{"compound": "tetragonal YSbO2F2", "space_group": "No. 115", "method": "SevenNet-0 (machine-learned potential)", "remark": "without LO-TO splitting", "ω_max(Γ) [1/cm]": 439}
{"compound": "B3PAsSb", "space_group": "Cm", "method": "PET-OMat-S (machine-learned potential)", "remark": "without LO-TO splitting", "ω_max(Γ) [1/cm]": 751}